formula	space group	system	functional	result
orthorhombic CoFe₇	#65	+1.2% shear strain between [010] and [001]	PBE	DOS within ~0.2 eV of E_F 0.853 states/eV per atom; degree of spin polarisation around E_F 17.73 %; largest atomic spin magnetic moment 2.563 μ_B; energy difference ΔE with respect to the unstrained lattice 0.254 meV atom⁻¹; σ_shear 0.649 GPa
orthorhombic GeSiTi	#22	-3% uniaxial strain along [100]	PBE	DOS within ~0.2 eV of E_F 0.380 states/eV per atom
rock-salt TiN	Fm-3m	+1.5% biaxial strain in the (001) plane, other dimensions held	r2SCAN	DOS within ~0.2 eV of E_F 0.430 states/eV per atom; mean Fermi velocity ⟨v_F⟩ 6.996 10⁵ m/s; energy difference ΔE with respect to the unstrained lattice 8.946 meV atom⁻¹; average in-plane normal stress (+ tensile, − compressive) 10.07 GPa
trigonal AlCoRh	#156	-	PW91	DOS within ~0.2 eV of E_F 0.863 states/eV per atom; mean Fermi velocity ⟨v_F⟩ 2.994 10⁵ m/s; degree of spin polarisation around E_F -34.76 %; largest atomic spin magnetic moment 0.960 μ_B